formula; symmetry; system; functional; remark; result
ordered CsNa0.5Li0.5Se; P-4m2; -; WC; -; average volume per atom 30.8 A^3/atom
Ba2SrIn; P4/mmm; -; HSE06; -; incompressibility 14 GPa
TiNi2B2; I4/mmm; -; r2SCAN+rVV10; -; electronic density of states near the Fermi level (within about 0.2 eV) 0.540 states/eV per atom
YZrBi; I4/mmm; -; PBEsol; -; incompressibility 80 GPa
AuRhSe2; R-3m; -; vdW-DF-C09; -; ΔEf -0.10 eV per atom
SnGe4Si; Imm2; at 4.5 GPa; GFN1-xTB (tight binding); -; minimum optical phonon frequency ω_min at the Γ point (imaginary modes negative) 13.73 1/cm
ordered ScTe0.5Se0.5; R-3m; -; rev-vdW-DF2; doubtful: it includes the strain energy of another functional's geometry; ΔEf -1.42 eV per atom
YSeO3F; P21/m; -1.5% [100] uniaxial strain; evGW0@PBEsol; -; theoretical Eg 6.75 eV